A C atom (bonded to H, 2 C and Mg, and to Ta of the surface; C-C 1.42 to 1.43 Å, C-Mg 2.38 Å, C-surface Ta 2.81 Å) of intact adsorbed MgCp2 on bare cubic TaN(100), distorted (coverage 0.65 per nm²) was studied in RPBE ΔSCF on r2SCAN+rVV10 geometries (remark: not checked against measurements; the thin slab distorts; the surface is metastable, as it has a lower form; partly dissociated, with a bond stretched by over 18%; the slab is probably too thin, so it may be 0.4 eV off), where its core-level C 1s binding-energy shift (relative to C bonded to H, 2 C and Mg in gaseous MgCp2, after adding the adsorbate-free surface's work function) equals -1.65 eV.

Within r2SCAN ΔSCF on r2SCAN+rVV10 geometries, a C atom (bonded to H, N and 2 C; one of 2 alike) of intact adsorbed SiH3(NiPr2) on TiSi<sub>2</sub>(001) (Strukturbericht C54, clean surface) (coverage 0.64 per nm²) (remark: not checked against measurements; the thin slab distorts; the surface is metastable, as it has a lower form; a bond of the surface opens; the hole is probably overscreened in this small cell; a charge-transfer final state, so the main line may lie higher) is found to have a core-level C 1s binding-energy shift (relative to C bonded to H, N and 2 C in gaseous SiH3(NiPr2), after adding the adsorbate-free surface's work function) of -1.45 eV and a final-state (screening) part of the C 1s shift (relative to C bonded to H, N and 2 C in gaseous SiH3(NiPr2), after adding the adsorbate-free surface's work function) of -1.46 eV.

A C atom (in C5H7O2; bonded to H and 2 C) of reacted acetylacetone (enol) (split into C5H7O2 (on Hf) and H (on O)) on bare amorphous HfO<sub>2</sub> substrate (coverage 0.84 per nm²) was studied in r2SCAN ΔSCF on r2SCAN+rVV10 geometries (remark: not checked against measurements; one small patch, and a learned potential made the glass; other products may be lower), where its C 1s core-electron binding energy shift (ΔCEBE) from the C whose bonded neighbours are H and 2 C in gas-phase H(acac) equals 0.18 eV, its initial-state part of the C 1s shift (relative to C bonded to H and 2 C in gaseous Hacac) equals 1.42 eV and its final-state (screening) part of the C 1s shift (relative to C bonded to H and 2 C in gaseous Hacac) equals -1.24 eV.

Within PBEsol ΔSCF on r2SCAN+rVV10 geometries, a C atom (bonded to H, N and C; one of 2 alike) of intact adsorbed pyridine on pristine hexagonal La<sub>2</sub>O<sub>3</sub>(0001) (coverage 0.83 per nm²) (remark: not checked against measurements; a little less sure, as it converged slowly) is found to have a ΔBE(C 1s) relative to C bonded to H, N and C in gaseous pyridine of -0.39 eV.

A C atom (in C2H5Zn; bonded to 3 H and C) of the adsorbed product of the step ZnEt2 → ZnEt* + Et* on bare AlN(10-10) surface (coverage 1.08 per nm²) was studied in HSE06 ΔSCF on r2SCAN+rVV10 geometries (remark: not checked against measurements; the product may have lower forms), where its C 1s BE shift relative to C bonded to 3 H and C in isolated gas-phase DEZ equals -0.27 eV.

Within r2SCAN ΔSCF on r2SCAN+rVV10 geometries, a C atom (bonded to H and 2 C; one of 3 alike) of intact adsorbed pyridine on hydroxylated wurtzite ZnO(0001) with a bridging OH density of 5.6 × 10¹⁴ cm⁻² (coverage 0.92 per nm²) (remark: not checked against measurements; the slab has an unscreened polarization field; a bond of the surface opens; less sure, as electrons probably drifted into a level that the hole pulls down) is found to have a C 1s core-level shift with respect to C with H and 2 C neighbors in free pyridine, mean over 3 such atoms of -1.31 eV and a final-state (screening) part of the C 1s shift (relative to C bonded to H and 2 C in gaseous pyridine, a mean over 3 such atoms) of -1.43 eV.

Within r2SCAN ΔSCF on r2SCAN+rVV10 geometries, a C atom (in C4H10AlO; bonded to 3 H and Al) of the adsorbed product of the step AlMe2(OiPr) → AlMe(OiPr)* + Me* on bare Al(111) (coverage 0.91 per nm²) (remark: not checked against measurements; the product may have lower forms; the hole is probably overscreened in this small cell) is found to have a C 1s core-level shift vs. C bonded to 3 H and Al in gaseous AlMe2(OiPr) (adsorbate-free surface work function added) of -1.53 eV and a final-state (screening) part of the C 1s shift (relative to C bonded to 3 H and Al in gaseous AlMe2(OiPr), after adding the adsorbate-free surface's work function) of -2.11 eV.

Within HSE06 ΔSCF on r2SCAN+rVV10 geometries, a C atom (in a molecule with no bond to the surface; bonded to O and Co; one of 6 alike) of intact adsorbed dicobalt hexacarbonyl tert-butylacetylene on hydroxylated α-Al2O3(0001), with 15.3 bridging OH per nm² (coverage 0.73 per nm²) (remark: not checked against measurements; less sure, as electrons probably drifted into a level that the hole pulls down) is found to have a core-level C 1s binding-energy shift (relative to C bonded to O and Co in gaseous CCTBA, a mean over 6 such atoms) of -0.90 eV.

A C atom (bonded to 3 H and C) of intact adsorbed EtI on pristine cobalt (0001) substrate (coverage 1.19 per nm²) was studied in RPBE ΔSCF on r2SCAN+rVV10 geometries (remark: not checked against measurements; at best metastable, as a reacted form is lower; the hole is probably overscreened in this small cell), where its core-level C 1s binding-energy shift (relative to C bonded to 3 H and C in gaseous EtI, after adding the adsorbate-free surface's work function) equals -1.22 eV.

Within PBEsol ΔSCF on HSE06 geometries, a C atom (bonded to 1 H at 1.10 Å and 3 Si at 1.86 to 1.87 Å; bonded to the added H; 1.0 Å into the 4H-SiC from the interface at the Si face (0001) of 4H-SiC) at a Si vacancy with added 3 H (charge 0; spin moment 1 μB; 3.1 Å into the 4H-SiC from the interface at the Si face (0001) of 4H-SiC) in a stack of SiO2 on the polar faces of 4H-SiC (remark: atoms' shifts narrowly missed their lab check; one small model of the interface; the mean of any spin-split line) is found to have a C 1s binding energy shift with respect to the average in the interior of defect-free 4H-SiC of 0.31 eV.

Within RPBE ΔSCF on r2SCAN+rVV10 geometries, a C atom (in C2H5; bonded to 2 H and C, and to 3 Cu of the surface) of the adsorbed product of the step ZnEt* → Zn* + Et* (earlier: ZnEt2 dissociates at its bond to Et) on pristine copper (111) substrate (coverage 1.14 per nm²) (remark: not checked against measurements; the product may have lower forms) is found to have a C 1s core-level shift vs. C bonded to 3 H and C in gaseous DEZ (adsorbate-free surface work function added) of -1.94 eV.

Within HSE06 ΔSCF on r2SCAN+rVV10 geometries, a C atom (bonded to 2 H and 2 C; one of 2 alike) of intact adsorbed tricarbonyl(1,3-cyclohexadiene)ruthenium on surface-hydroxylated m-ZrO<sub>2</sub>(-111) (4.5 OH_br/nm²) (coverage 0.75 per nm²) (remark: not checked against measurements) is found to have a core-level C 1s binding-energy shift (relative to C bonded to 2 H and 2 C in gaseous Ru(chd)(CO)3) of -0.41 eV.

Within r2SCAN ΔSCF on r2SCAN+rVV10 geometries, a C atom (in a molecule with no bond to the surface; bonded to 3 H and C; one of 2 alike) of intact adsorbed Hf(MeCp)2Me(OMe) on β-Si<sub>3</sub>N<sub>4</sub>(0001) surface with 6.0 NH<sub>2</sub> and 6.0 NH groups per nm² (coverage 0.67 per nm²) (remark: not checked against measurements) is found to have a core-level C 1s binding-energy shift (relative to C bonded to 3 H and C in gaseous Hf(MeCp)2Me(OMe)) of -1.32 eV, an initial-state part of the C 1s shift (relative to C bonded to 3 H and C in gaseous Hf(MeCp)2Me(OMe)) of -0.39 eV and a final-state (screening) part of the C 1s shift (relative to C bonded to 3 H and C in gaseous Hf(MeCp)2Me(OMe)) of -0.93 eV.

A C atom (in C5H5; bonded to H and 2 C, and to W of the surface; C-C 1.47 to 1.48 Å, C-surface W 2.36 Å; one of 2 alike) of the adsorbed product of the step CoCp2 → Co(C5H5)* + C5H5* on bare W(110) (coverage 0.88 per nm²) was studied in RPBE ΔSCF on r2SCAN+rVV10 geometries (remark: not checked against measurements; the product may have lower forms), where its shift in C 1s core ionisation energy (binding energy plus adsorbate-free surface work function) relative to carbon attached to 4 H in CH<sub>4</sub> gas equals -1.92 eV.

Within PBEsol ΔSCF on r2SCAN+rVV10 geometries, a C atom (bonded to 3 H and Al; C-Al 1.95 Å) of intact adsorbed AlMe2Cl on bare (101) surface of anatase TiO<sub>2</sub> (coverage 0.86 per nm²) (remark: not checked against measurements) is found to have a C 1s core-electron binding energy shift (ΔCEBE) relative to C attached to 3 H and Al in an isolated (CH3)2AlCl molecule of -1.64 eV.

Within HSE06 ΔSCF on r2SCAN+rVV10 geometries, a C atom (in C9H17N2Zr; bonded to H, 2 C and Zr; one of 5 alike) of the adsorbed product of the step O-H* + ZrCp(NMe2)3 → O-Zr(C5H5)(NMe2)2* + HNMe2 on hydroxyl-terminated beta-Ga<sub>2</sub>O<sub>3</sub> (010) surface carrying 5.8 OH/nm² at terminal sites and 5.8 OH/nm² at bridging sites (coverage 0.73 per nm²) (remark: not checked against measurements; the product may have lower forms) is found to have a core-level C 1s binding-energy shift relative to C bonded to H, 2 C and Zr in gaseous ZrCp(NMe2)3 of -0.27 eV.